DFT results

formula, space group, case, theory, remark, result
InAl3P4 (indium aluminum phosphide), "P-43m, no. 215", "chromium at the aluminum position (Cr_Al), atomically ordered alloy", r²SCAN with HSE06 band edges, this method missed its lab check on levels, "E_ZPL (hole capture, initial charge -1) 1.54 eV; structural relaxation energy after a defect of charge -1 captures a hole 0.18 eV; mean phonon energy of the q → q + 1 hole-capture transition with q = -1 36 meV; lower-bound Huang-Rhys factor for capture of a hole by the defect with charge -1 5.1; classical hole capture barrier (q = -1) 2.55 eV; full width at half maximum of the emission band at room temperature for hole capture at charge -1 0.24 eV"
silicon carbodiimide nitride (Si2CN4), "Aea2, no. 41", indium at the carbon position (In_C), r²SCAN with HSE06 band edges + a polaron self-interaction correction, this method missed its lab check on levels, zero-phonon transition energy for electron capture by the q = 0 defect 3.82 eV; relaxation energy for electron capture in charge state 0 0.78 eV; average phonon energy ⟨ħω⟩ for electron trapping at a defect of charge 0 76 meV; configuration-coordinate crossing-point barrier for electron capture by the 0 charge state 2.97 eV; emission linewidth at room temperature for electron capture by the 0 charge state 0.61 eV
GaAl3P4 (gallium aluminum phosphide), "P-43m, no. 215", "gold interstitial (Au_i), atomically ordered alloy", r²SCAN with HSE06 band edges, a lower state may be missing; a charge may not be stable, "E_ZPL (hole capture, initial charge 0) 1.63 eV; structural relaxation energy after a defect of charge 0 captures a hole 0.60 eV; full width at half maximum of the emission band at room temperature for hole capture at charge 0 0.43 eV"
luzonite Ga3AlAs4, P-43m, "Pd on Ga's site, an ordered alloy", HSE06, -, zero-phonon transition energy for electron capture by the q = 0 defect 1.03 eV